Simulation summary

| crystal | symmetry | system | theory | remark | surface energy [J/m2] |
|---|---|---|---|---|---|
| tetragonal Ru₂ZnO₆ | P4₂/mnm, No. 136 | (001) slab, 9.1 Å film | r²SCAN | - | 1.21 |
| tetragonal CaCo₂B₂N | I4/mmm, No. 139 | (100) slab, 5.1 Å film | PBEsol | - | 2.28 |
| monoclinic CaLaAgSe₃ | P2₁/m, No. 11 | (010) slab, 8.3 Å film | LDA | doubtful: it includes the strain energy of another functional's geometry | 0.66 |
| orthorhombic V₄NiGa | Cmmm, No. 65 | (010) slab, 18.6 Å film | HSE06 | doubtful: it includes the strain energy of another functional's geometry | 3.74 |